DFT results

## zinc blende GaN with Zn on 6.25% of the cation sites and W on 2.08% of the cation sites, stress-free, one quasi-random Ga44Zn3WN48 cell
HSE06 on r2SCAN+rVV10 geometries results
remark: not checked against measurements
highest filled level relative to the wurtzite phase's (aligned at the anions): -0.11 eV
lowest empty level relative to the wurtzite phase's (aligned at the anions): 0.22 eV

## monoclinic HfO2 [P21/c], C on O's site next to S on O's site, charge -1, spin 1/2, on the O site with 4 Hf at a mean 2.20 Å and the O site with 3 Hf at a mean 2.08 Å, about C1 symmetry, nucleus: C with 4 Hf at 2.17 to 2.26 Å and 1 S at 2.39 Å, part of the defect and with the most spin
PBEsol on HSE06 geometries results
remark: this charge is never the stable one
isotropic ¹³C hyperfine coupling a: 47.2 MHz
axial ¹³C hyperfine coupling b (A∥ = a + 2b): 39.8 MHz
net spin on the atom (in its Voronoi cell): 0.448 electrons

## O3 adsorbed on bare rutile GeO2(110), coverage 0.93 per nm², intact
rev-vdW-DF2//r2SCAN+rVV10 results
remark: depends on the slab's thickness
adsorption energy (negative if bound): -0.67 eV

## hydrogen-terminated Si(001)-2×1 surface, reaction GaCH3(g) + H* → GaH(CH3)* (insertion in a surface bond) at a surface Ge atom next to Ge, 2.36 nm² surface cell
HSE06-D3(BJ)//r2SCAN+rVV10 results
remark: its k-points omit Γ, so the gap may be too wide
calculated gap of the thin slab with its surface states (before the step): 2.42 eV
highest occupied level of the slab (before the step, relative to vacuum): -5.61 eV
lowest unoccupied level of the slab (before the step, relative to vacuum): -3.19 eV
calculated gap of the thin slab with its surface states (at the transition state): 1.23 eV
calculated gap of the thin slab with its surface states (with the products adsorbed): 2.42 eV

## bare rutile TiO2(110), ordered monolayer of the phosphonic acid C11H25O3P (R-PO(OH)2 → RPO3H* + H*, R = undecyl, H* on a surface anion)
BEEF-vdW on rev-vdW-DF2 geometries results
remark: not checked against measurements; sensitive to the slab's thickness; a small difference, which magnifies errors; at one density or more, not every molecule is bonded to the surface; at one density or more, protons moved, so the layer isn't quite the equation's product
reaction energy per added molecule (on going from 3.49 to 5.23 per nm², negative if favourable): -0.9 eV

## the aqueous cleavage of the Si-O bond of Si(OH)3-OSi(OH)2F (a cluster model of SiO2) by H3PO4, 3 further explicit waters, etchant at 1 mol/L, associative path
ωB97M-V/C-PCM//B3LYP-D4 results
remark: this method missed its lab check
Gibbs energy of the reactant complex relative to the separated reactants (25 °C): 3.5 kJ/mol
Gibbs energy of the first transition state relative to the separated reactants (Si-O forms and 2 H transfers, 25 °C): 69.9 kJ/mol
Gibbs energy of the first intermediate relative to the separated reactants (adduct, 25 °C): 28.4 kJ/mol
Gibbs energy of the second intermediate relative to the separated reactants (adduct, 25 °C): 52.2 kJ/mol
Gibbs energy of the third transition state relative to the separated reactants (Si-O breaks and H transfer, 25 °C): 74.5 kJ/mol
Gibbs energy of the product complex relative to the separated reactants (25 °C): 16.0 kJ/mol

## clean GaSb (110), reaction H2S(g) → SH* + H* (dissociative adsorption; SH goes to the Ga atom and H to the Sb atom) at two bonded surface atoms (bare Ga and bare Sb), surface cell area 1.58 nm²
r2SCAN+rVV10 results
remark: this method missed its lab check on barriers
activation barrier (from the adsorbed state): 1.05 eV
transition-state energy (relative to the separated reactants): 0.28 eV
reverse barrier: 1.05 eV

## otherwise H-terminated Si(110), band of the Si-H stretch of SiH2 bonded to C and Ge (2 modes per cell) at the reacting site after the step SiH3CH3(g) → SiH2CH3* + H* (at two bonded surface atoms (bare Ge and bare Ge)), 1.3 nm² supercell
r2SCAN+rVV10 results
remark: the product may have lower forms
harmonic wavenumber (intensity-weighted mean): 2210 cm-1
anharmonic wavenumber (Morse estimate): 2133 cm-1
harmonic wavenumber with D in place of H: 1590 cm-1